First-principles data

formula; symmetry; functional; D_calc [g/cm3]; formation energy ΔEcp relative to the most competing phases [meV atom⁻¹]
NaNdTiO4; P4/nmm; r²SCAN; 5.14; -2